compound  space group  theory  result
F12K4Mn3  I41/amd, #141  r²SCAN+U  in-plane (ab) hole effective mass 1.9 mₑ
Ba3B2S6  C2/c  r²SCAN+rVV10  mh* along [10−1] 1.1 mₑ; hole effective mass along the b axis 1.5 mₑ; hole mass 24° off [101] 40 mₑ
Cl6IrNaRb  P312, #149  r²SCAN+rVV10  in-plane (ab) hole effective mass 7.2 mₑ; c-axis hole mass mh,c 17 mₑ
O9P3Te  Cc, #9  r2SCAN meta-GGA  hole effective mass along the b axis 19 mₑ; hole mass 13° off [101] 24 mₑ; hole mass 8° off [10−1] 49 mₑ
GaMoO6Sn  P42nm, #102  r²SCAN+U  in-plane (ab) hole effective mass 2.6 mₑ; c-axis hole mass mh,c 3.4 mₑ
RbCdScSe3  P21/m  r²SCAN+rVV10  hole mass 4° off [101] 0.58 mₑ; hole effective mass along the b axis 0.95 mₑ; hole mass 4° off [10−1] 5.2 mₑ
MgNbO9Ra3Ta  P3m1, #156  r2SCAN meta-GGA  in-plane (ab) hole effective mass 2.5 mₑ; c-axis hole mass mh,c 2.8 mₑ
Ge2O5Sr  P-1, #2  r2SCAN meta-GGA  hole effective mass at 9° from the c axis 2.1 mₑ; m* of holes at 19° from the normal to (100) 3.4 mₑ; hole effective mass at 29° from the b axis 11 mₑ
Sr2ZnBr6  P21/c  r²SCAN+rVV10  mh* (3° from c*) 1.8 mₑ; valence-band hole effective mass at an angle of 3° to a 6.0 mₑ; hole effective mass along the b axis 8.2 mₑ
Li3AlH6 (trilithium hexahydroaluminate)  P21/c, #14  r2SCAN meta-GGA  m* of holes at 14° from the normal to (100) 1.3 mₑ; hole effective mass along the b axis 2.8 mₑ; hole effective mass at 14° from the c axis 3.9 mₑ
GeSi  C2/m, #12  r2SCAN meta-GGA  hole effective mass along the b axis 0.20 mₑ; hole mass 25° off [101] 0.26 mₑ; hole mass 18° off [10−1] 0.32 mₑ
HoLi4S8Tm3  R-3m, #166  r2SCAN meta-GGA  in-plane (ab) hole effective mass 2.1 mₑ; c-axis hole mass mh,c 0.46 mₑ